amorphous InGaZnO4 of low density (5.24 g/cm³), Zn atom (bonded to 3 O; 2.37 Å from the defect) at an O vacancy (charge +2; the missing O was bonded to 1 In and 3 Zn; nearest metals In at 2.2 Å, Zn at 2.3 Å, Zn at 2.4 Å, Zn at 2.5 Å and Ga at 3.6 Å) by HSE06 on r²SCAN geometries (remark: such values missed their lab check; a learned potential made the glass; includes a lasting rearrangement of the glass) => nuclear quadrupole coupling constant C_Q of ⁶⁷Zn 53.3 MHz